Cs2ThF6 in Immm was studied in r²SCAN, where its magnitude of the Th quadrupole coupling constant equals 1890 MHz and its highest zero-field quadrupole resonance frequency of the Th nuclei equals 501 MHz.